When neutral indium on the erbium site in ErInPd2 (space group Fm-3m) (32 atoms per supercell) is calculated with r2SCAN, the spin polarisation near the Fermi level is -62.90 %, the total spin magnetic moment of the cell is 20.92 Bohr magnetons and the highest spin moment of any atom is 2.869 Bohr magnetons.